## amorphous In-Ga-Zn oxide (In:Ga:Zn = 1:1:4), Zn atom (bonded to 4 O at 1.99 to 2.01 Å), defect-free, quenched sample 5
LAK on r²SCAN geometries results
remark: such values missed their lab check; a learned potential made the glass
quadrupole coupling C_Q of ⁶⁷Zn: -15.6 MHz

## oxygen vacancy near the a-Al<sub>2</sub>O<sub>3</sub>/β-Ga<sub>2</sub>O<sub>3</sub>(-201) interface, 6.0 Å into the β-Ga2O3 from interface 2, total charge +1, reaction: H in the O vacancy → the vacancy + H on a nearby anion
r²SCAN + transition-state theory with a kT/h prefactor results
remark: one path at one site in one model; not checked against measurements
log10 of the zero-point-corrected forward rate per second (at 125 °C): -9.5
log10 of the zero-point-corrected forward rate per second (at 400 °C): -0.1
log10 of the zero-point-corrected reverse rate per second (at 125 °C): 4.3
log10 of the zero-point-corrected reverse rate per second (at 400 °C): 8.0

## 3R-molybdenum(IV) sulfide (#160), Sn-for-S substitution (Sn<sub>S</sub>), on the 3a site with 3 Mo neighbours at a mean 2.40 Å
DD-RSH-CAM results
highest stable charge: 0.00 e

## θ-tantalum mononitride, S-vacancy pair (S<sub>N</sub>–V<sub>N</sub>), in the lowest form on its migration path
r2SCAN results
remark: a rival form or path lies close; not checked against measurements
relaxation volume: 9.4 Å³

## bixbyite In2O3 (Ia-3), N on O's site next to Zn on In's site, charge +2, C1 symmetry, atom: the defect's N, with 1 O and 1 Zn as neighbours
r2SCAN results
on-site force constant (stiffest axis, with all other atoms held): 53.1 eV/Å²
on-site force constant (middle axis, with all other atoms held): 4.41 eV/Å²
on-site force constant (softest axis, with all other atoms held): 2.18 eV/Å²

## HfS<sub>2</sub> under HfSSe (S-Hf-Se from the bottom), AbC BaC-stacked bilayer, sites lettered from the bottom, anions in capitals, strained to a common lattice
rev-vdW-DF2 results
remark: not checked against measurements
valence band maximum relative to the vacuum above: -5.838 eV
conduction band minimum relative to the vacuum above: -5.343 eV

## S-covered Rh(100) at a coverage of 0.9 S atoms/nm², starting from the clean surface, 1.15 nm² cell
r²SCAN+rVV10 results
remark: its electronic state is in doubt
mean Bader charge (added S bonded to 4 Rh): -0.37 e
mean S-Rh bond length (added S bonded to 4 Rh): 2.322 Å

## amorphous In-Ga-Zn oxide (In:Ga:Zn = 2:1:1), In atom (bonded to 5 O; 3.02 Å from the defect) at an O vacancy holding one H (charge +1; as H on metal; the missing O was bonded to 1 In and 2 Ga; nearest metals Ga at 1.7 Å, Ga at 2.2 Å, In at 2.3 Å, In at 3.0 Å and Zn at 3.4 Å)
HSE06 on r²SCAN geometries results
remark: such values missed their lab check, which had only other elements; a learned potential made the glass; the sign means little, as η is near 1
quadrupole coupling C_Q of ¹¹⁵In: -202 MHz

## gaseous VEt3(OH), name: triethyl(hydroxo)vanadium
binary-encounter-Bethe (BEB) theory on Hartree-Fock orbitals with an ωB97M-V threshold results
remark: not checked against measurements
electron-impact ionization rate coefficient (Maxwellian electrons, kT = 2 eV): 5.3e-16 m³/s
electron-impact ionization rate coefficient (Maxwellian electrons, kT = 3 eV): 4e-15 m³/s
electron-impact ionization rate coefficient (Maxwellian electrons, kT = 5 eV): 2.6e-14 m³/s
electron-impact ionization rate coefficient (Maxwellian electrons, kT = 10 eV): 1.4e-13 m³/s

## ferroelectric Pca2_1 HfO<sub>2</sub>(001) film sandwiched between Mo(110) electrodes under short-circuit conditions, 8 cation planes thick, bcc Mo strained to fit the film, abrupt single-domain model, polarization counted from cubic fluorite, with 1/2 O removed and 1/2 N added for each outermost cation at its top interface, polarized toward the top interface
LDA on r²SCAN+rVV10 geometries results
remark: not checked against measurements
out-of-plane electric field in the film (negative if it opposes the polarization): -1.3 MV/cm

## Si<sub>0.5</sub>Ge<sub>0.5</sub>(100) with each dimer bearing OH at its Si end and H at its Ge end, on alternating sides from dimer to dimer along the row, band of the Si-O stretch of OH bonded to Si (mixed with the bend of OH bonded to Si; motion of the slab's own bonds; 2 modes per cell) at the reacting site after the step O-H* + SiMe3(NMe2) → O-SiMe3* + HNMe2, 1.2 nm² cell
rev-vdW-DF2 results
remark: one random arrangement of the alloy; the product may have lower forms
harmonic wavenumber (intensity-weighted mean): 775 cm-1

## loss of one H atom from adsorbed Ir(CH<sub>2</sub>CHCH<sub>2</sub>)<sub>3</sub> to the Ir(111) surface, leaving Ir(CH<sub>2</sub>CHCH<sub>2</sub>)<sub>2</sub>(CH<sub>2</sub>CHCH)* and H*, at an oxygen precoverage of 5.0 atoms per nm², 1.61 nm² cell
harmonic transition-state theory on rev-vdW-DF2 results
remark: this method missed its lab check on clean surfaces' barriers; the barrier may be far too high, as the top wasn't joined to the reactant; the barrier may be too low, as DFT didn't follow the whole path; any barrier to entering the layer is left out; no saddle, as the path falls straight to the products; may be too fast, as any rise to the separated fragments isn't counted
log10 of the reaction probability per collision from the gas (300 °C, if the layer doesn't block it): 0.0

## SiFCH<sub>3</sub>(a) → CH<sub>3</sub>(a) + SiF(a), CoSi<sub>2</sub>(110), Co/Si termination
rev-vdW-DF2 results
remark: not checked against measurements
reaction energy (each species adsorbed separately): -0.13 eV

## H interstitial in amorphous In-Sn-O (In:Sn = 9:1), mean over O sites bonded to 3 In
r2SCAN results
remark: a learned potential made the glass; not checked against measurements
energy relative to the average O site (charge +1): -0.31 eV

## Li-Al co-doped h-BN-like ZnO (25% Li, 25% Al of cation sites), constrained to be planar, stress-free, one quasi-random Zn24Li12Al12O48 cell
r²SCAN+rVV10 results
effective coordination number of O: 4.1
mean bond length of O: 1.943 Å

## Mo(CO)₆ on CO-precovered (8.5 nm⁻²) Si-terminated tetragonal MoSi₂(112), 1.65 nm² surface supercell
rev-vdW-DF2 results
remark: the surface itself rearranges; the layer rearranges into a lower form than its reference; an adsorbed state may be short-lived; may include a further rebuilding of the surface; the layer is metastable
shortest bond from adsorbate Mo to surface Si: 2.81 Å
shortest bond from adsorbate O to surface Si: 1.70 Å
shortest bond from adsorbate C to surface Si: 1.86 Å
longest Mo-C bond length within the adsorbate: 2.30 Å
longest C-O bond length within the adsorbate: 1.40 Å

## cubic gallium(III) phosphide, P self-interstitial (P<sub>i</sub>), net spin 0 μB at charge +1 and 1 μB at charge 0, in a metastable form at charge 0
HSE06 results
remark: such values missed their lab check
relaxation energy (charge +1, from the geometry of charge 0): 0.58 eV
Huang Rhys factor (charge +1, from the geometry of charge 0): 41
effective phonon energy (charge +1, along the +1/0 configuration coordinate): 14 meV
relaxation energy (charge 0, from the geometry of charge +1): 0.31 eV
Huang Rhys factor (charge 0, from the geometry of charge +1): 21
effective phonon energy (charge 0, along the +1/0 configuration coordinate): 14 meV

## Al<sub>3</sub>Ni<sub>2</sub> (#164), vacancy-assisted Mo migration, on Al's site, paired with a vacancy of Al
r2SCAN results
remark: not checked against measurements
solute-vacancy binding energy (positive if they attract): 0.18 eV

## TS of water-induced V–O bond cleavage in VO(OH)<sub>2</sub>–OVO(OH)<sub>2</sub>, a V<sub>2</sub>O<sub>5</sub> cluster model, in aqueous solution, 3 further explicit waters, in pure water, hydrolysis; at this point: V-O breaks
ωB97M-V/SMD//B3LYP-D4 results
V-O Wiberg bond order (bond to the leaving group): 0.07

## monoclinic ZrO2 (P21/c), vanadium (V, which isn't a vacancy) on Zr's site, charge 0, spin 1/2, about C1 symmetry, nucleus: O with 1 V at 1.90 Å and 2 Zr at 2.09 to 2.10 Å, 1.9 Å from the atom with the most spin
r²SCAN on HSE06 geometries results
remark: in a test radical the isotropic part was over 25% off the all-electron value
isotropic ¹⁷O hyperfine coupling a: 1.73 MHz
axial ¹⁷O hyperfine coupling b (A∥ = a + 2b): -4.21 MHz

## iridium monosilicide (#62), Mn-for-Ir substitution (Mn<sub>Ir</sub>), rich limits set by the pure elements or spontaneous vacancies, ignoring other compounds
r2SCAN results
remark: not checked against measurements
solution energy (Ir-rich, Mn from bulk Mn): 0.40 eV
solution energy (Si-rich, Mn from bulk Mn): -1.06 eV

## supported In_4 cluster on a single layer of MoSe<sub>2</sub>, lowest form found, unreacted with the surface
PBEsol results
remark: the same calculation in r2SCAN+rVV10 missed its lab check
binding energy per atom against isolated adatoms (positive if bound): 0.61 eV
energy to detach one atom as an isolated adatom: 1.31 eV
binding energy per atom against free atoms (positive if bound): 1.82 eV
energy to split into adsorbed clusters of 2 and 2 atoms: 1.70 eV

## Co (P63/mmc), in tension along [2-1-10], other stresses relaxed
r2SCAN results
remark: not checked against measurements; the functionals may not fail in the same way; this functional wrongly puts hcp cobalt above fcc, which may make its peak early; the crystal gives way abruptly
engineering tensile strain at the peak stress: 3.1 %

## Ru(0001) (clean), band of the W-F stretch of F bonded to W (one mode per cell) at the reacting site after the step WF4* → WF3* + F* (earlier: WF6 dissociates at its bond to F, then the fragment gives F to the face), 1.0 nm² cell
PBEsol results
remark: not checked against measurements; the product may have lower forms
infrared intensity (per cell, field normal to the surface): 90 km/mol

## reaction HfCp2(NH)Cl* → Hf(HCl)Cp2N* on Hf/N-terminated HfN(100)
harmonic transition-state theory on RPBE//rev-vdW-DF2 results
remark: the barrier may be far too high, as the path may not begin at the reactant's lowest pose; the path's real top is probably higher; probably too high; only an estimate, as no saddle converged; a reactant or product has no intact minimum
log10 of the forward rate constant in s⁻¹ (200 °C): -14.6
log10 of the forward rate constant in s⁻¹ (300 °C): -9.3
log10 of the forward rate constant in s⁻¹ (400 °C): -5.6

## amorphous indium gallium zinc oxide with an atomic ratio of In:Ga:Zn = 3:1:1, Zn atom (bonded to 4 O; 3.64 Å from the defect) at an O vacancy with one H 2.8 Å away (charge -1; as H on metal; the missing O was bonded to 3 In; the metals nearest to the vacant site are In at 1.6 Å, In at 1.8 Å, In at 2.3 Å, In at 3.2 Å and Ga at 3.6 Å)
LAK on r²SCAN geometries results
remark: such values missed their lab check; a learned potential made the glass; it may ionize in a larger cell; metals trap two of the electrons, and in HSE06 such forms are almost never as stable as charge +1
quadrupole coupling C_Q of ⁶⁷Zn: 24.5 MHz

## interstitial H near the interface of amorphous HfO2 on monolayer WS2, 5.6 Å into the amorphous HfO2 from interface 2, bonded to 1 O at charge +1, bonded to 3 Hf at charge -1, Fermi level at the VBM of monolayer WS2, against H2 molecules
HSE06+D3(BJ) results
remark: one site in one model; not checked against measurements
formation energy (charge -1): 3.02 eV

## α-cristobalite SiO<sub>2</sub>(101) with 4.9 Si-H per 100 Å², etch step (*O)3SiH + H2O(g) → (*O)2SiH(OH) + *OH (H2O breaking the Si-O back bond), 1.63 nm² cell
r²SCAN+rVV10 results
length of the new Si-O bond in the product: 1.65 Å
length of the new O-H bond in the product: 0.96 Å

## diamond-cubic germanium (#227), Si interstitial (Si<sub>i</sub>), neutral
HSE06 (partly with r²SCAN force constants) + T-matrix results
remark: not checked against measurements; from a small supercell, whose images affect the defect strongly
lowest resonant phonon-scattering frequency (sharp or broad, from the scattering phase shifts): 1.8 THz

## Zr–O bond cleavage in Zr(OH)<sub>3</sub>-OZr(OH)<sub>3</sub> (ZrO<sub>2</sub> cluster model) by HO<sub>2</sub>⁻ in aqueous solution with the anion's O–O bond left intact, 3 further explicit waters, etchant at 1 mol/L, an alternative to the lowest path found, a path on which the metal first binds the new group
r²SCAN-D4/SMD//B3LYP-D4 results
remark: this method missed its lab check; the metal has fewer neighbors than in many solids, so may react far more easily than its film; the metal may hold too few waters; ωB97M-V's barriers on metals are below measured ones; forms with a further bridge, which can be much lower, were left out
Gibbs energy barrier at 25 °C (largest rise from the reactants or any minimum reached first): 34.4 kJ/mol

## 4H-carborundum (#186), As-F pair (As<sub>Si</sub>–F<sub>C</sub>), 4H polytype, charge +1, spin 1/2, on the hexagonal site of Si and the quasi-cubic site of C, about C1 symmetry, nucleus: As with 3 C at 1.96 to 2.00 Å, part of the defect, 3.16 Å from the atom with the most spin
r²SCAN on HSE06 geometries results
quadrupole coupling eQVzz/h of ⁷⁵As: -171 MHz
net spin on the atom (in its Voronoi cell): 0.064 electrons

## CoCp2 adsorbed on W(110), with half a layer of O in threefold hollows (2×1), coverage 0.88 per nm², intact
r²SCAN+rVV10 results
remark: not checked against measurements
adsorption energy (negative if bound): -1.33 eV